Simulation summary

Task: estimate the PBE+D3 result for a two-dimensional structure of GaTeCl [Pnnm, orthorhombic] (number of layers: 1).
Answer: valence band maximum below the vacuum level 6.52 eV